Computed values

With PET-MAD-S 1.6 (machine-learned potential), we obtain for MgPbSeTe (R3m) an enthalpy of formation of -0.87 eV/atom.
Calculations on W4S3Se4Te (Cm) with r²SCAN+D3(BJ) yield an enthalpy of formation of -0.66 eV/atom.
Calculations on Pr2TiAlO6 (R-3) with r²SCAN+rVV10 (remark: doubtful: the cell isn't fully relaxed) yield an enthalpy of formation of -3.73 eV/atom.
Calculations on PtAuSn8 (C222) with PET-MAD-S 1.6 (machine-learned potential) yield an enthalpy of formation of -0.10 eV/atom.
With DFT-PBE, we obtain for RuIr (P-6m2) an enthalpy of formation of -0.02 eV/atom.
Calculations on AlB3Sb2As2 (Cmm2) with PET-OMAD-S+D3(BJ) (machine-learned potential) yield an enthalpy of formation of 0.30 eV/atom.
With DFT-PBEsol, we obtain for In4P2AsSb (Cm) (remark: doubtful: it includes the strain energy of another functional's geometry) an enthalpy of formation of -0.13 eV/atom.
Calculations on AuBeSb (P63mc) with DFT-PBEsol yield an enthalpy of formation of 0.04 eV/atom.
Calculations on YMnAl (P4/nmm) with DFT-r2SCAN (remark: doubtful: it includes the strain energy of another functional's geometry) yield an enthalpy of formation of -0.26 eV/atom.
With DFT (LDA), we obtain for Ge2SnSi3N8 (C2) an enthalpy of formation of -0.80 eV/atom.
With r²SCAN+D3(BJ), we obtain for a sheet of Bi2Te3-type In2Te3 (R-3m) (1 layer) (remark: doubtful: it includes the strain energy of another functional's geometry) an enthalpy of formation of -0.30 eV/atom.
With DFT-PBE, we obtain for HFeSe2 (Pnma) (remark: doubtful: it includes the strain energy of another functional's geometry) an enthalpy of formation of -0.05 eV/atom.